r2SCAN+rVV10 predicts that an unsupported 6-cation-layer (010) slab cleaved from ferroelectric o-ZrO₂ (Pca21) (polar axis: c, supercell: 2×1 (54 Å²), surfaces: bare, defects per supercell: 2 La_Zr + 1 V_O, dopant position: second cation layer) (remark: this method missed its lab check; the doped film is only metastable with the dopants in the middle) has a seg. energy w.r.t. mid-film (negative means favorable) of -0.024 eV per La.